First-principles data

According to r²SCAN, hexagonal Al3Pt2 (P63/mmc) (9 GPa) has a DOS near EF (about ±0.2 eV) of 0.367 states/eV per atom.
According to r²SCAN, hexagonal GaOs6Mn (P-6m2) has a DOS near EF (about ±0.2 eV) of 1.008 states/eV per atom.
According to MS0, rhombohedral SnZn6 (R-3m) (cell parameters taken from Ag6Sn) has a DOS near EF (about ±0.2 eV) of 0.363 states/eV per atom.
According to HSEsol, orthorhombic Cu3Pd2Co2 (Imm2) (ε_[100] = +2%, uniaxial) has a DOS near EF (about ±0.2 eV) of 0.299 states/eV per atom, a spin polarisation near the Fermi level of -33.39 % and a largest atomic spin magnetic moment of 2.396 μB.
According to LDA, hexagonal PtCoSi (P63/mmc) has a DOS near EF (about ±0.2 eV) of 0.547 states/eV per atom.
According to GGA-PBEsol, Zr2WTi2C5 (R3m) has a DOS near EF (about ±0.2 eV) of 0.263 states/eV per atom.
According to SOGGA, tetragonal Co4RhRuSc2C2 (I4/mmm) has a DOS near EF (about ±0.2 eV) of 0.572 states/eV per atom, a spin polarisation near the Fermi level of -44.33 % and a largest atomic spin magnetic moment of 0.284 μB.
At the GGA-PBEsol level, IrF4 (Fdd2) (+1% biaxial strain in the (100) plane, other dimensions held) shows a DOS near EF (about ±0.2 eV) of 0.703 states/eV per atom, a spin polarisation near the Fermi level of -89.42 %, a largest atomic spin magnetic moment of 0.658 μB, an energy relative to the unstrained structure of -0.049 meV per atom and a ⟨σ∥⟩ (tension positive) of 0.886 GPa.
At the GGA-PBEsol level, tetragonal Cd2GaFe3 (P4/mmm) shows a DOS near EF (about ±0.2 eV) of 0.871 states/eV per atom, a spin polarisation near the Fermi level of -53.78 %, a largest atomic spin magnetic moment of 2.559 μB, a magnetocrystalline anisotropy per atom (positive favours an easy axis over an easy plane) of -0.003 meV per atom, a MAE density (easy axis if positive) of -0.032 MJ/m³ and an orbital part of the moment on the most strongly magnetic element of 0.074 μB.
According to LDA (VWN), tetragonal IrZr2 (I4/mcm) has a DOS near EF (about ±0.2 eV) of 1.104 states/eV per atom.
According to LDA, orthorhombic CuFe2Zr3 (Cmmm) has a DOS near EF (about ±0.2 eV) of 0.737 states/eV per atom.
At the r²SCAN level, Sc5Co (C2/m) (+1% biaxial strain in the (001) plane, other dimensions held) shows a DOS near EF (about ±0.2 eV) of 1.216 states/eV per atom, an energy relative to the unstrained structure of 1.936 meV per atom and a ⟨σ∥⟩ (tension positive) of 1.614 GPa.
According to PBEsol+SOC, hexagonal CrS (P63/mmc) (+1.2% equibiaxial strain in (0001)) has a DOS near EF (about ±0.2 eV) of 0.726 states/eV per atom, a largest atomic spin magnetic moment of 2.377 μB and a maximum on-site orbital magnetic moment (absolute value) of 0.018 μB. Experiment gives unstrained CrS (C2/c) an ordered moment of 3.4 μB (for Cr, 77 K).
According to rev-vdW-DF2, hexagonal CdSiN2 (P-6m2) has a DOS near EF (about ±0.2 eV) of 0.527 states/eV per atom and an average band velocity magnitude at EF of 3.468 10⁵ m/s.
According to HISS, Ni3Si (Fm-3m) has a DOS near EF (about ±0.2 eV) of 0.390 states/eV per atom and an average band velocity magnitude at EF of 7.894 10⁵ m/s.
At the GGA-PBEsol level, Li3BiSe4 (I4/mmm) shows a DOS near EF (about ±0.2 eV) of 0.829 states/eV per atom.
According to r²SCAN, orthorhombic NiFe7 (Pmmm) ((001) biaxial strain, ε∥ = -2.25%, ε⊥ = 0) has a DOS near EF (about ±0.2 eV) of 0.508 states/eV per atom, a spin polarisation near the Fermi level of -48.07 %, a largest atomic spin magnetic moment of 2.967 μB, an energy relative to the unstrained structure of 16.40 meV per atom and a ⟨σ∥⟩ (tension positive) of -10.95 GPa.
At the BEEF-vdW level, Au5Cu4Bi (P3m1) shows a DOS near EF (about ±0.2 eV) of 0.347 states/eV per atom.
According to mBEEF, hexagonal TiV2Se4Te2 (P-6m2) has a DOS near EF (about ±0.2 eV) of 0.513 states/eV per atom, a spin polarisation near the Fermi level of 60.14 % and a largest atomic spin magnetic moment of 1.402 μB.
According to AM05, rhombohedral GaHf2C (R3m) (6 GPa) (remark: doubtful: the average over energy may be far from the value at the Fermi level itself, and can even change the other way) has a DOS near EF (about ±0.2 eV) of 0.280 states/eV per atom.
At the BLYP level, tetragonal PbIrBa (P4/nmm) shows a DOS near EF (about ±0.2 eV) of 0.734 states/eV per atom.
According to LDA, cubic InMn4Zr (F-43m) (moments at tetrahedral angles) has a DOS near EF (about ±0.2 eV) of 1.547 states/eV per atom and a largest atomic spin magnetic moment of 0.026 μB.
According to LDA, cubic GaNiMo6 (Pm-3) has a DOS near EF (about ±0.2 eV) of 0.699 states/eV per atom.
At the r²SCAN level, TiPtNiCd (I-4m2) shows a DOS near EF (about ±0.2 eV) of 0.529 states/eV per atom and an average band velocity magnitude at EF of 2.089 10⁵ m/s.